## monoclinic ZrO$_{2}$, Mn on the Zr site, charge -1, spin 2, about C1 symmetry, nucleus: O with 2 Zr at 2.00 to 2.08 Å and 1 Mn at 2.18 Å, 2.18 Å from the atom with the most spin
r2SCAN on HSE06 geometries results
remark: in a test radical the isotropic part was over 25% off the all-electron value
¹⁷O Fermi contact term: -14.7 MHz
axial component of the ¹⁷O hyperfine tensor, (A∥ − A$_{iso}$)/2: -1.94 MHz

## interstitial N near the interface of SiO2 on Si3N4, 1.2 Å into the amorphous SiO2 from interface 1, bonded to 1 N at charge +3, bonded to 3 Si at charge -3, Fermi level at the VBM of amorphous Si3N4, against N2 molecules
HSE results
remark: one site in one model; the defect moves or rebonds away from this site; its depth differs with its charge; not checked against measurements
formation energy of the defect with charge q = +1: 2.18 eV
formation energy of the defect with charge q = -1: 4.32 eV